DFT results

YVO4 in I41/amd, temperature: 600
functional: r2SCAN+U
lattice thermal conductivity in its best direction at 600 K by the Boltzmann equation in r2SCAN+U: 5.74 W/(m K)
mean lattice thermal conductivity with one isotope of each element at 600 K by the Boltzmann equation in r2SCAN+U: 4.64 W/(m K)
share of the heat-carrying phonons' scattering that is by four-phonon collisions at 600 K by the Boltzmann equation in r2SCAN+U: 14.2 %
free path beyond which half of the heat is carried at 600 K by the Boltzmann equation in r2SCAN+U: 10.3 nm
lattice thermal conductivity along a at 600 K by the Boltzmann equation in r2SCAN+U: 4.09 W/(m K)
lattice thermal conductivity along b at 600 K by the Boltzmann equation in r2SCAN+U: 4.09 W/(m K)

AlCrO3 in R3c, temperature: 600
functional: r2SCAN+U
remark: without scattering by spins
lattice thermal conductivity in its best direction at 600 K by the Boltzmann equation in r2SCAN+U: 14.54 W/(m K)
mean lattice thermal conductivity with one isotope of each element at 600 K by the Boltzmann equation in r2SCAN+U: 13.71 W/(m K)
lattice thermal conductivity along a at 600 K by the Boltzmann equation in r2SCAN+U: 13.23 W/(m K)
lattice thermal conductivity along b at 600 K by the Boltzmann equation in r2SCAN+U: 13.23 W/(m K)
lattice thermal conductivity along c at 600 K by the Boltzmann equation in r2SCAN+U: 14.54 W/(m K)